Calculated properties

CaMg6Cu6 in C2/m, #12, manganese-for-copper substitution (site 2 of 2), 1 in every 12 substituted; r²SCAN; substitution energy 0.34 eV
ScAsTe(100) surface in P4/nmm, #129, 3.9 Å thick; GGA-PBEsol; surface energy 0.60 J/m²
Mo2CrPdN in P4/mmm; LDA; theoretical band gap 0.00 eV
Ta10W in C2/m, (001) surface, 18.5 Å film; LDA; density of states within about 0.2 eV of the Fermi level 1.253 states/eV per atom